- TiMo3S8 (Pmm2), neutral O interstitial, 24-atom cell: GFN1-xTB (tight binding) electronic density of states near the Fermi level (within about 0.4 eV) 0.343 states/eV per atom
- monoclinic Y4GeBiSe2 (No. 10), Pb-for-Bi substitution (Pb_Bi), 1 in 4: vdW-DF3-opt2 electronic density of states near the Fermi level (within about 0.4 eV) 0.270 states/eV per atom
- Ta3MoS6Se2 (Imm2), neutral N interstitial, 24-atom cell: r²SCAN+D3(BJ) greatest distance moved by any host atom 0.793 Å
- Sr2MgRhO6 (I4/m), (100) surface, 5.5 Å film: GGA-PBEsol (remark: not the ground state) largest atomic spin magnetic moment 1.000 μB, electronic density of states near the Fermi level (within about 0.2 eV) 0.432 states/eV per atom, spin polarization near the Fermi level -16.23 %
- tetragonal LaRhAl5 (No. 123), neutral H in an interstitial position (H_i), 28-atom cell, from the pure elements: GGA-PBEsol formation energy E_f -0.02 eV
- tetragonal Na4InBr5 (No. 87), (001) surface, 12.2 Å film: HISS+SOC ionization potential (IP) 5.84 eV
- Ta3Nb2N5 (P-6m2): r²SCAN+rVV10 electronic density of states near the Fermi level (within about 0.4 eV) 0.079 states/eV per atom
- monoclinic Sc4N2Se3 (No. 12), Ge-for-N substitution (Ge_N), 1 in 6: r²SCAN total spin magnetic moment of the cell 1 μB, largest atomic spin magnetic moment 0.296 μB
- In5NAs4 (I-4), neutral As interstitial, 30-atom cell, from the pure elements: r²SCAN formation energy E_f 3.01 eV
- monoclinic LaRuSi2 (No. 11), (010) surface, 8.2 Å film: r²SCAN+SOC (remark: doubtful: it includes the strain energy of another functional's geometry) surface energy σ 1.47 J m⁻²
- Ca3Zn2Ga (P4/mmm): PET-OMat-S (machine-learned potential) elastic modulus C44 30.86 GPa, Poisson's ratio (Voigt–Reuss–Hill average) 0.217, vL (polycrystal) 4.256 km/s, transverse acoustic velocity vT in polycrystalline form 2.559 km/s, ΘD (elastic) 288.2 K
- trigonal SrOs2O6 (No. 162), (10-11) surface, 3.4 Å film: HISS+SOC E_vac − E_CBM 4.55 eV